Computed values

Formula & Symmetry & System & Theory & Remark & Result \\
\hline
the reaction MoCp2(NH)* → MoCp(NH)* + (Cp)* on Mo/N-terminated β-Mo2N(001) & - & - & harmonic transition-state theory on RPBE//rev-vdW-DF2 & the program warned about an electronic state; the barrier may be far too high, as the path may not begin at the reactant's lowest pose & lg(k_fwd/s⁻¹) at 200 °C 7.8; lg(k_fwd/s⁻¹) at 300 °C 8.9; lg(k_fwd/s⁻¹) at 400 °C 9.7 \\
α-Al2O3 (0001), hydroxylated to 15.3 bridging OH per nm², with 1.5 HCl adsorbed per nm² & - & removal of one surface atom as H2O(g), surface area of 1.37 nm² per cell & RPBE//r2SCAN+rVV10 & not checked against measurements; an upper bound & lowest removal energy found among the sites, with any ligands supplied by the surface 0.83 eV \\
reaction RhCp(CO)2* → Rh(CO)2* + (Cp)* on Rh(111) precovered with 5.1 H per nm² & - & in-plane cell area 1.57 nm² & RPBE//rev-vdW-DF2 & only an estimate, as no saddle converged; DFT didn't follow the whole path; the clean surface's value is doubtful; it binds differently on the clean surface & coverage-induced shift of the transition-state energy from its clean-surface value, both relative to the gas phase 0.47 eV \\
CoH(tmeda)Cl adsorbed on Co(0001) & - & tmeda: tetramethylethylenediamine & r2SCAN+rVV10//rev-vdW-DF2 & the same calculation in rev-vdW-DF2 missed its lab check; some starts fell apart, so it may be short-lived & formation energy relative to Co(s), CH4(g), NH3(g), HCl(g) and H2(g) 2.84 eV \\
surface reaction NH3(ads) + I(ads) → NH2(ads) + HI(ads) on N/Ti-terminated TiN(100) & - & - & optB88-vdW//rev-vdW-DF2 & the same calculation in rev-vdW-DF2 missed its lab check; a lower minimum lies just before the saddle & activation energy relative to the separately adsorbed reactants 1.99 eV \\
cubic BAs & F-43m & Ni on B's site, charge -1, 2 unpaired electrons, no free-carrier scattering, 1e20 defects/cm³ & r2SCAN + T-matrix and Boltzmann transport & this method missed its lab check on dopants that give free carriers; leaves out scattering by the defect's spin or reorientation & κph at T = 200 K 98.5 W m-1 K-1; κph at T = 400 K 83.9 W m-1 K-1; κph at T = 600 K 73.2 W m-1 K-1 \\
LiF(100) & - & 1.18 nm² cell & HSE06-D3(BJ)//r2SCAN+rVV10 & - & E_HOMO of the slab (vs. vacuum level) -9.27 eV; lowest empty electronic level of the slab, measured from vacuum -0.53 eV \\
bare NiSi(010), in the setting Pnma, whose b is the shortest axis & - & Cl atom (bonded to Sn) of intact adsorbed SnCl4, coverage 0.89 per nm² & PBEsol ΔSCF on r2SCAN+rVV10 geometries & not checked against measurements; the thin slab distorts; the surface is metastable, as it has a lower form; partly dissociated, with a bond stretched by over 18%; at best metastable, as a reacted form is lower; a charge-transfer final state, so the main line may lie higher & Cl 2p3/2 BE shift (after adding the work function of the surface without adsorbates, reference: Cl attached to Sn in SnCl4 vapor) -3.17 eV \\